Computed values

* N absorbed interstitially just beneath the NiSi(111) surface with Ni/Si termination, axes b < a < c, the most weakly bound atom of an adsorbed layer of 10.4 N atoms/nm² (8 per cell), with the others left on the surface, most stable site up to 2.15 Å deep: rev-vdW-DF2 (remark: this method missed its lab check on pure metals; a whole plane shifted sideways, so it may depend on the slab's size; metastable, as a structure with a displaced host atom lies lower) relative energy vs. surface N 0.34 eV